Within r²SCAN+rVV10//rev-vdW-DF2, CCHCHCCHCO* on Ir(111) (remark: the same calculation in rev-vdW-DF2 missed its lab check) is found to have a formation energy (against CH4(g), H2O(g) and H2(g)) of 6.76 eV. Within rev-vdW-DF2, Ti(CH2)(CH3)Cp2 adsorbed on N/Ti-terminated TiN(100) (remark: this method missed its lab check) is found to have a formation energy (against Ti(s), CH4(g) and H2(g)) of 11.30 eV.